{"formula": "m-HfO2 (001) slab in vacuum (P21/c, 6 cation layers)", "case": "2×1 cell, bare, doped with 2 N for O and 1 O vacancy per 53 Å² cell, dopants in the middle layers", "xc": "one-shot HSE06 on r2SCAN+rVV10 orbitals and geometries", "remark": "not checked against measurements", "nitrogen doping energy ΔE for film + NH3 → doped film + H2O [eV per N]": 3.106}